O vacancy with 2 Al in place of Hf and Zr beside it near the interface of orthorhombic Hf0.5Zr0.5O2(100) on amorphous SiO2, in o-Hf<sub>0.5</sub>Zr<sub>0.5</sub>O<sub>2</sub>, 0.3 Å away from interface 1 by HSE06 (remark: one site in one model; this method missed its lab check) → E(+2/0) − E<sub>v</sub>, orthorhombic Hf<sub>0.5</sub>Zr<sub>0.5</sub>O<sub>2</sub> 1.53 eV, E(0/-2) − E<sub>v</sub>, orthorhombic Hf<sub>0.5</sub>Zr<sub>0.5</sub>O<sub>2</sub> 4.54 eV